{"formula": "amorphous In-Ga-O with In:Ga = 1:1", "case": "In atom (bonded to 6 O; 3.53 Å from the defect) (the higher in coupling of 2 such) at interstitial H (charge -1; as H on metal; nearest metals Ga at 1.6 Å, In at 1.8 Å, Ga at 3.3 Å, In at 3.3 Å and In at 3.5 Å)", "xc": "HSE06 on r2SCAN geometries", "remark": "such values missed their lab check, which had only other elements; a learned potential made the glass; usually not the lowest form at this charge; includes a lasting rearrangement of the glass", "¹¹⁵In C_Q [MHz]": 82}
{"formula": "a-SiO2 with Si-CH3 species at an areal density of 4.1 nm⁻²", "case": "etch step (*O)2Si(CH3)2 + HF(g) + HF(g) → (*O)SiF(CH3)2 + *OH + HF(g) (HF breaking the Si-O back bond, with a second HF as the proton's relay), fourfold-coordinated Si, initially 1.64/1.65 Å from its O neighbors and 1.84/1.85 Å from its C neighbors, 1.65 Å bond dissociates, 1.45 nm² simulation cell", "xc": "HSE06-D3(BJ)//r2SCAN+rVV10", "remark": "r2SCAN+rVV10 missed its lab check on barriers; may include the release of crowding strain; one patch of a glass that a learned potential made; one site of one small amorphous model", "reaction barrier measured from the adsorbed initial state [eV]": 1.12, "energy of the transition state with respect to the infinitely separated reactants [eV]": 0.29, "reverse activation energy relative to the adsorbed products [eV]": 1.07, "effective activation energy E_a,eff (largest rise from any state to any subsequent state, desorption included) [eV]": 1.14}
{"formula": "aqueous conversion of [Ru(C6H5O7)(H2O)3] (octahedral, doublet, ligand bound by 1 alcohol O and 2 carboxyl O, protonated at carboxyl O) to [Ru(C6H5O7)(H2O)4] (octahedral, doublet, ligand bound by 1 alcohol O and 1 carboxyl O, protonated at carboxyl O)", "case": "balanced by liquid water; ligand, in any protonation state: citrate", "xc": "PBE0-D3(BJ)/SMD//B3LYP-D4 with no outer waters", "remark": "not checked against measurements", "standard Gibbs free energy change at 25 °C [kJ/mol]": 31.8}
{"formula": "SiC", "sg": "P6_3mc", "case": "(4,3) stacking fault on (0001), 6H stacking, Zhdanov indices ordered towards the Si-face side", "xc": "LDA on r2SCAN geometries", "remark": "not checked against measurements", "fault energy per unit area [mJ/m²]": 4.0}
{"formula": "(2×2) phase of fcc-site O on Ir(111) at 1/4 ML coverage", "case": "surface Ir atom (bonded to H and 9 Ir; 1.2 Å below the adsorbate-free surface's top heavy atom; one of 2 alike) beside intact adsorbed SiMe2(NMe2)2, adsorption density 0.98 nm⁻²", "xc": "RPBE ΔSCF on r2SCAN+rVV10 geometries", "remark": "its lab check passed, but had no case like this", "binding energy E_b of the iridium 4f7/2 level with respect to the Fermi energy after calibration to one experimental line [eV]": 60.27, "Ir 4f7/2 CLS relative to the substrate component [eV]": -0.53}
{"formula": "Al0.67Sc0.33N (wurtzite), La content 8.33% of cation sites", "case": "σ = 0, Al28Sc16La4N48 SQS (one configuration), homogeneous P reversal, wurtzite → h-BN-like → inverted wurtzite", "xc": "LDA", "remark": "the same calculation in r2SCAN+rVV10 missed its lab check; real films switch at far lower fields", "intrinsic coercive field from max. dE/dP along the path, forward switching [MV/cm]": 14.8, "theoretical intrinsic coercivity from the steepest slope of the polarization-reversal path, backward [MV/cm]": 15.7}
{"formula": "amorphous In-Zn-O with In:Zn = 1:1", "case": "O atom (bonded to 3 In; 3.23 Å from the defect) at an O vacancy holding two H (charge 0; as two H on metals; the missing O was bonded to 2 In and 1 Zn; nearest metals Zn at 1.9 Å, In at 2.0 Å, In at 2.1 Å, In at 3.1 Å and In at 3.4 Å)", "xc": "r²SCAN", "remark": "not checked against measurements; a learned potential made the glass; includes a lasting rearrangement of the glass; with the core hole its sign may differ", "initial-state contribution to the O 1s binding energy shift from the average over O atoms in the defect-free film [eV]": -0.24, "O 1s binding energy shift in the initial-state approximation, relative to the same atom without the defect [eV]": -0.05}
{"formula": "organosilicate glass (SiCOH) with two methyl groups to three Si (modelled as Si27C18O45H54)", "case": "one He atom", "xc": "r2SCAN on r2SCAN+rVV10 geometries", "remark": "not checked against measurements; the glass is a bond-switching model", "median over 5 cells of the minimum solution energy (relative to the free gas, negative if bound) [eV]": 0.00}
{"formula": "an isolated pair of neutral Kr and Au atoms", "case": "lowest electronic state found, classical scattering by the repulsive part of the potential, by centre-of-mass energy", "xc": "scalar-relativistic PBE0", "remark": "not checked against measurements", "momentum-transfer cross section at 100 eV [Å²]": 5.10, "momentum-transfer cross section at 300 eV [Å²]": 3.32, "momentum-transfer cross section at 1000 eV [Å²]": 1.91, "momentum-transfer cross section at 3000 eV [Å²]": 1.05}
{"formula": "gas-phase dissociation Y(OMe)2 → Y(OMe) + OCH3", "xc": "CCSD(T)//ωB97X-D3(BJ)", "remark": "not checked against measurements", "bond dissociation energy at 0 K [eV]": 4.35}
{"formula": "diamond cubic Si", "sg": "Fd-3m", "case": "Fe on Si's site, charge -1, spin 5/2, about Td symmetry, nucleus: Si with 4 Si at 2.34 to 2.36 Å, 3.86 Å from the atom with the most spin, mean of 12 alike", "xc": "r2SCAN on HSE06 geometries", "remark": "the isotropic part lacks core polarization", "²⁹Si isotropic hyperfine coupling constant [MHz]": -4.75, "anisotropic ²⁹Si hyperfine constant b (A∥ = a + 2b) [MHz]": -0.75}
{"formula": "a-In–Ga–Zn–O with cation ratio In:Ga:Zn = 10:1:1", "case": "In atom (bonded to 5 O at 2.10 to 2.19 Å), non-defective cell, melt-quench realization 2", "xc": "HSE06 on r2SCAN geometries", "remark": "such values missed their lab check, which had only other elements; a learned potential made the glass", "¹¹⁵In C_Q [MHz]": 145}
{"formula": "an extra Mo atom in amorphous Ir45Ta55", "case": "relaxed from the largest voids, mean over sites", "xc": "PBEsol on r2SCAN geometries", "remark": "not checked against measurements; a learned potential made the glass", "E_sol (ref. bulk Mo) [eV]": 0.29, "solution energy at the easiest hop's saddle against bulk Mo [eV]": 1.91}
{"formula": "amorphous HfO2 surface bearing 6.7 OH groups per nm²", "case": "reaction O-H* + Ru(cymene)(chd) → O-Ru(cymene)(chd·H)* (Ru(cymene)(chd) = (1,3-cyclohexadiene)(p-cymene)ruthenium), A = 1.19 nm², P = 10 Pa", "xc": "transition-state theory on ωB97M-V//r2SCAN+rVV10", "remark": "r2SCAN+rVV10 missed its lab check on sticking probabilities; a lower path may exist; one patch of a glass that a learned potential made", "Arrhenius activation energy referenced to the adsorbed state at 250 °C [eV]": 1.20, "log10 of the forward rate constant from the adsorbed state (s⁻¹) at 250 °C": 0.4, "log10 of the reverse rate constant in s⁻¹ at 250 °C": 7.3, "log10 of the forward turnover frequency in s⁻¹ at 250 °C, neglecting the reverse reaction": 0.1}
{"formula": "gas-phase dissociative ionization e⁻ + BCl2(NMe2) → BCl(NMe2) + Cl⁺ + 2 e⁻", "xc": "B2GP-PLYP-D3(BJ)//ωB97X-D3(BJ)", "remark": "not checked against measurements", "reaction threshold energy from thermochemistry at 0 K [eV]": 17.96}
{"formula": "antipolar orthorhombic Pbca HfO2 with a magnesium cation fraction of 3.12% and a compensating oxygen-vacancy concentration of 1.56% of O sites", "case": "in-plane cell vectors of the polar phase's (111) plane scaled by +2% biaxial strain, own orientation of lowest energy, one special quasi-random Hf31MgO63 cell", "xc": "LDA", "remark": "not checked against measurements", "energy relative to the polar orthorhombic Pca2_1 film [meV per formula unit]": -4.5}
{"formula": "fluorine interstitial defect in amorphous In-Ga-Zn oxide of metal composition In:Ga:Zn = 2:2:1", "case": "site where it relaxes to a fluoride ion in the -1 charge state, d(F–Zn) = 2.01 Å, d(F–In) = 2.24, 2.27 Å, E_F = E_C, μ_F = ½E(F2)", "xc": "HSE06", "remark": "a learned potential made the glass; not checked against measurements; one site in one model", "defect formation energy, q = -1 [eV]": -3.78}
{"formula": "HF-mediated Si–N bond cleavage in the Si(NH2)2(OH)-N(SiH3)2 cluster model of SiN_x in water", "case": "associative pathway, 3 additional explicit waters, etchant concentration 1 mol/L", "xc": "B3LYP-D4/C-PCM", "remark": "this method missed its lab check; probably overstates the barrier, as another protonated group would leave first; another path, with a much lower barrier, may be taken instead; ωB97M-V's Si-N barriers are far below those from measured etch rates", "free energy difference at 25 °C between the two points that fix the ωB97M-V barrier (upper minus lower) [kJ/mol]": 68.7}
{"formula": "SiI2CH2CHCH2 adsorbed on Ni/Si-terminated NiSi(111)", "xc": "optB88-vdW//rev-vdW-DF2", "remark": "the same calculation in rev-vdW-DF2 missed its lab check", "energy of formation from CH4(g), SiH4(g), HI(g) and H2(g) [eV]": -1.22}
{"formula": "wurtzite GaN", "case": "Pt at an interstitial site", "xc": "r2SCAN with HSE06 band edges", "remark": "a lower state may be missing; a further charge may be stable", "lower end of the stable charge-state range [e]": 0.00}
{"formula": "reaction of adsorbed NH3 with adsorbed O to give adsorbed NH2 and adsorbed OH on Rh(111) pre-covered with 9.9 O atoms per nm²", "case": "periodic surface cell of 1.01 square nanometres", "xc": "optB88-vdW//rev-vdW-DF2", "remark": "the same calculation in rev-vdW-DF2 missed its lab check on clean surfaces' barriers; the layer rearranges into a higher form than its reference, and a lower one may exist; the search may have missed a lower arrangement of the layer", "E_a relative to separately adsorbed reactants [eV]": 1.32, "activation barrier for the back reaction starting from separately adsorbed products [eV]": 0.64, "change in transition-state energy from the clean surface, with both energies relative to the gas [eV]": 1.62}
{"formula": "O interstitial in an amorphous Al2O3 stack between TiN(001) electrodes with 5.2 nm⁻² excess O", "case": "3.2 angstrom beneath interface no. 1 within the electrode, 8.6×10¹³ per square centimetre", "xc": "r²SCAN", "remark": "one site in one model", "nearest-neighbour distance of the O atom (O–Ti) [Å]": 1.9, "Bader charge on O [e]": -1.15}
{"formula": "surface reaction HCOOH(ads) + Cl(ads) → HCOO(ads) + HCl(ads) on Mo(110)", "xc": "optB88-vdW//rev-vdW-DF2", "remark": "not checked against measurements", "reaction energy relative to isolated adsorbed species, without coadsorbate interactions [eV]": 1.35}
{"formula": "fluorinated α-Al2O3(0001), with 10.2 F per nm²", "case": "ligand transfer F* + Hhfac → hfac* + HF, which hands hfac to a top Al atom (originally bonded to 2 O and 2 F), 1.37 nm² cell", "xc": "r2SCAN+rVV10", "remark": "the starting site has a lower form", "q_Bader(Al, reacting atom) at the TS [e]": 2.61, "q_Bader(F, reacting atom) at the TS [e]": -0.79, "q_Bader(H, reacting atom) at the TS [e]": 0.69, "q_Bader(O, reacting atom) at the TS [e]": -1.28}